Simulation summary

CuMnFe4O8 (space group F-43m), neutral Mn-on-Fe antisite defect, 28 atoms per supercell by GGA-PBEsol => DOS within ~0.4 eV of E_F 0.719 states/eV per atom, spin polarization ratio near the Fermi energy -72.38 %, net magnetic moment of the simulation cell (spin only) 21 μ_B, maximum atom-resolved spin moment 3.603 μ_B
rock-salt MgSe (space group Fm-3m), P at the Mg position, 1 out of 16 by GW (G0W0 from HSE06) => theoretical electronic gap between occupied and empty levels 1.480 eV
2H-YCuO2 (space group P63/mmc), Er at the Y position, 1 out of 8 by HSE06 => theoretical electronic gap between occupied and empty levels 4.074 eV, net magnetic moment of the simulation cell (spin only) 3 μ_B, maximum atom-resolved spin moment 2.952 μ_B
Ta2Ni3Ge (space group P63/mmc), (10-10) slab, 4.2 Å slab by r²SCAN => nearest-neighbor distance averaged over all atoms 2.405 Å, film thickness t from the outermost nuclear positions 2.708 Å, minimum interatomic distance 2.313 Å
Sc3RhGa2 (space group P4/mmm) by r²SCAN => E_f -0.81 eV atom⁻¹
In2Al2NP3 (space group Pmm2) by r²SCAN => lattice parameter a 3.887 Å, lattice parameter b 7.671 Å, lattice parameter c 5.354 Å
Fe3CoPtNi3 (space group Fmmm), Cu at the Ni position (site 1 of 3), 16.7% Cu substitution by GGA-PBEsol => lattice parameter a 7.092 Å, lattice parameter b 7.200 Å, lattice parameter c 14.38 Å, mean dopant-site bond length (CN = 12) 2.539 Å, lattice volume change on a per-atom basis 0.759 %
Ti3B2 (space group P4/mbm), neutral Ti vacancy defect (12-fold site), 30 atoms per supercell by r²SCAN+rVV10 => DOS within ~0.4 eV of E_F 0.812 states/eV per atom
Ta4MoCr (space group P4/mmm), (110) surface, 4.5 Å film by r²SCAN+rVV10 => E_vac − E_F 4.69 eV
TiTcPtAl (space group F-43m) by HSE06 => theoretical maximum bandgap in the neighbourhood of the Fermi energy 0.793 eV, theoretical electronic gap between occupied and empty levels 0.793 eV
SrSn3 (space group R-3m), Y at the Sr position (site 1 of 2), 1 out of 8 by r²SCAN (remark: doubtful: the cells may differ in a second way, such as a distortion that only some of them made, so their differences needn't come from the stated change) => DOS within ~0.4 eV of E_F 0.367 states/eV per atom
SnGe7Se7Te (space group Pmm2), neutral Ge vacancy defect (site 1 of 5), 32 atoms per supercell by HSE06 => theoretical maximum bandgap in the neighbourhood of the Fermi energy 0.229 eV, theoretical electronic gap between occupied and empty levels 0.000 eV
RhAsS (space group P213), (110) slab, 8.1 Å slab by LDA (remark: doubtful) => E_vac − E_F 4.82 eV
MgPbSnS3 (space group P3m1), (11-20) slab, 7.9 Å slab by LDA => theoretical min. direct gap 1.476 eV
Au3Ag7 (space group C2/m) by HSE12s => theoretical band gap 0.00 eV
Cu2HgSnTe4 (space group I-42m), Ca at the Cu position, 1 out of 8 by OFR2 => theoretical electronic gap between occupied and empty levels 0.000 eV